With PBEsol on HSE06 geometries, we obtain for the Si–N complex (SiLa–NO) in hexagonal lanthana in No. 164 (charge +3, spin 1/2, on the O site with 4 La at a mean 2.39 Å, about C1 symmetry, nucleus: La with 6 O at 2.30 to 2.71 Å and 1 N at 2.71 Å, 2.71 Å from the atom with the most spin) (remark: the isotropic part lacks core polarization) an isotropic HFCC for lanthanum-139 of -7.15 MHz and a lanthanum-139 axial hyperfine parameter b (with A∥ = a + 2b) of 3.01 MHz.